First-principles data

With r2SCAN+rVV10, we obtain for SrZnSb (space group P6$_{3}$/mmc, #194) a volume of 27.3 Å³ per atom.